Calculations on Li3Lu2ScSe6 (P-31m) with PBEsol yield a me* of 0.52 mₑ.
Calculations on Ca2PtO4 (Pbam) with PBEsol yield a me* of 0.99 mₑ.